We ran DFT-PBEsol on Hg2PbSnS4 (space group Cmmm, No. 65) and found that its formation energy is -0.30 eV per atom.
When ScCrGa2 (space group P4/mmm, No. 123) is calculated with SCAN (remark: not the ground state; doubtful: it includes the strain energy of another functional's geometry), the formation energy is -0.28 eV per atom.